Computed values

| compound | symmetry | system | theory | remark | result |
|---|---|---|---|---|---|
| Pt | Fm-3m, #225 | substitutional Co on the Pt site at the 1/2⟨110⟩ 60° dislocation, slip vector 1/2⟨110⟩ on (111), line sense along ⟨110⟩, one defect per 8.3 Å of dislocation length | PBEsol | - | dNN(Co) at the dislocation core 2.66 Å; Löwdin atomic charge of Co at the dislocation core 0.50 e; m_Hirshfeld(Co) at the dislocation core 2.05 μB; separation between the most favourable binding site and the centre of the dislocation core 5.3 Å; Voronoi excess volume of its most favourable core site before segregation -1.1 % |
| added cobalt atom in densified amorphous SiO2 | - | q = +2, average of the lowest-energy sites of the cells | r2SCAN | this method missed its lab check; the glass is a bond-switching model | minimum interatomic distance to Co 2.01 Å |